DFT results

clean Mo(110) vs. amorphous SiO₂ with 4.1 OH/nm², initial uptake of Mo(CO)6 after the inhibitor HCOOH (100 Pa; a layer with a one-molecule gap in each cell wherever it stays), partial pressure of the precursor: 10 Pa | transition-state theory on optB88-vdW//r2SCAN+rVV10 (no better than guessing on published processes) (remark: r2SCAN+rVV10 missed its lab check on sticking probabilities; first steps on ideal surfaces, not a film's selectivity; one patch of a glass that a learned potential made; the slab has a lower form; this approach missed its lab check on selectivity; uptake on SiO2 is rough) | log10 of the uptake rate on Mo(110) over that on SiO2 (150 °C): -5.7 | log10 of the uptake rate on Mo(110) over that on SiO2 (250 °C): -5.1